Calculated properties

the gas-phase protolysis MnCp2 + HCOOH → Mn(HCOO)Cp + CpH
functional: ωB97X-D3(BJ)
Mn-O distance (new bond in the first product): 2.14 Å
Mn-O Mayer bond order (new bond in the first product): 0.89
Hirshfeld charge on the Mn in the first product: 0.47 e
H-C distance (new bond in the second product): 1.11 Å
H-C Mayer bond order (new bond in the second product): 0.92